Simulation summary

According to r2SCAN+rVV10, PaRb3Te8U3 (space group R-3m) has an electron effective mass m* of 4.00 m0.

According to r²SCAN, Ca2GeRh2 (space group Fdd2) has an optical absorption per unit volume of a small spherical particle in water between 400 and 700 nm of 19 μm²/μm³ and an optical absorption per unit volume of a small spherical particle in water between 700 and 1350 nm of 5.9 μm²/μm³.

According to r²SCAN, Hf4MoPd (space group P4/mmm) has a hyperbolic bandwidth of 0.00 eV and an interband ε_2 averaged over 800–2500 nm of 42.

At the r²SCAN level, Al2Pd8Sn (space group C2/m) shows an E_form of -0.6 eV per atom.